DFT results

Crystal, Space group, Functional, Result
Al2NiSe4, R-3m, r2SCAN+rVV10, mean net atomic charge of Ni from Bader analysis 0.74 e; mean net atomic charge of Al from Bader analysis 2.19 e; mean net atomic charge of Se from Bader analysis -1.28 e
ZnPtIrZr, I-4m2, r2SCAN, 3d orbital population per Zn atom (occupied states) 9.9; DOS-weighted average of E − EF over occupied Zn 3d states -7.45 eV